Calculated properties

Calculations on Ti4N4SO (space group Cm) with AM05 yield an E$_{form}$ of -1.7 eV atom⁻¹.
With PBE, we obtain for the (110) surface of NiW (space group P4/mmm) (11.2 Å film) a calculated energy gap of 0.0 eV.